DFT results

[DD-r2SCAN] rhombohedral lanthanum aluminium oxide (R-3c), calcium-hafnium pair (CaLa–HfAl), minimum-energy configuration at every charge state (remark: not checked against measurements): charge-state transition level (0/+1) referenced to the VBM = 0.59 eV
[HSE06] bixbyite diindium trioxide (Ia-3), magnesium-vacancy pair (MgIn–VO), 6-coordinate In site, mean In–O bond length 2.19 Å, spin-only moments 1 μB (charge +2) and 0 μB (charge +1), charge +1 in a higher-lying local minimum (remark: the host itself traps this carrier about as well): charge-state transition level (+1/+2) referenced to the VBM = 0.19 eV, charge-state transition level (+1/+2) under the CBM = 2.41 eV
[dielectric-dependent range-separated hybrid r2SCAN] an adatom of O on free-standing monolayer MoSi2N4 (remark: a charge is only barely stable; such values missed their lab check): charge-state transition level (0/+1) referenced to the VBM = 0.12 eV, charge-state transition level (0/+1) under the CBM = 2.73 eV, (+1/0) charge transition level relative to the vacuum level = -5.91 eV
[r2SCAN+rVV10 with HSE06 band edges] AlSb (aluminium antimonide), copper at the aluminum position (CuAl) (remark: spin-orbit coupling matters here, and is left out; less sure for a partly filled d or f shell; this method missed its lab check): charge-state transition level (-2/-1) referenced to the VBM = 0.84 eV, charge-state transition level (-2/-1) under the CBM = 0.91 eV